Calculations on the (110) surface of KSb2Se4 (P-1) with r2SCAN+rVV10 yield a surface energy γ of 0.31 J m-2.
Calculations on the (1 0 1) Ca₂HgZnS₄ surface (I4̄2m) with r2SCAN+rVV10 yield a surface energy γ of 0.47 J m-2.
With DFT (r2SCAN), we obtain for the (101) surface of KAlSb4 (Pnma) (remark: perhaps lowered by a distortion) a surface energy γ of 0.45 J m-2.
With r2SCAN+rVV10, we obtain for the (10-17) surface of Co4Ni3 (R-3m) a surface energy γ of 2.60 J m-2.
Calculations on the (1 1 0) sulvanite-type Cu₃TaSe₄ surface with r2SCAN+rVV10 yield a surface energy γ of 0.77 J m-2.
Calculations on the (0001) Bi₂GeSe₄ surface (R3m) with r2SCAN+rVV10 yield a surface energy γ of 0.17 J m-2.
Calculations on the (2 2 1) Ti₂NbBi surface (P4₂/mmc) with DFT-LDA yield a surface energy γ of 1.70 J m-2.
With r2SCAN+rVV10, we obtain for the (2 1 0) double perovskite Ba₂MgWO₆ surface (Fm3̄m) a surface energy γ of 1.47 J m-2.
Calculations on the (0 0 1) KLa₂NbO₆ surface (C2/m) with DFT (r2SCAN) yield a surface energy γ of 0.52 J m-2.
Calculations on the (0 1 0) TbDy₂Ru surface (Pnma) with DFT (r2SCAN) yield a surface energy γ of 1.07 J m-2.
With DFT (r2SCAN), we obtain for the (1 1 0) CuBC₄N₄ surface (P4̄3m) a surface energy γ of 0.29 J m-2.
Calculations on the (011̄2) TiTa₆Nb₂ surface (P3̄m1) with DFT (r2SCAN) yield a surface energy γ of 2.60 J m-2.